AlMe3 adsorbed on fluorinated wurtzite ZnO(0001), with 5.6 bridging F per nm², coverage 0.92 per nm², reacted: split into AlC2H6 (on F and Zn) and CH3 (on Zn), 1 Al-C bond opened by HSE06-D3//r2SCAN+rVV10 (remark: not checked against measurements; the slab has an unscreened polarization field; counts from the monomer, though the vapour can be largely dimers; other products may be lower) => reactive adsorption energy relative to the gas-phase molecule (negative = exothermic) -3.12 eV
MoO2Cl2 on anatase TiO2(101) with a fluorinated surface of 5.2 terminal F and 5.2 bridging F per nm², coverage 0.86 per nm², reacted: MoO2FCl2 (with F from the surface, on F and Ti) by RPBE-D3//r2SCAN+rVV10 (remark: not checked against measurements; other products may be lower) => reactive adsorption energy relative to the gas-phase molecule (negative = exothermic) -0.17 eV